Computed values

At the r2SCAN level, NbP (F-43m) (remark: doubtful: it includes the strain energy of another functional's geometry) shows a relative energy E_rel (reference: I41md structure) of 936.8 meV/atom.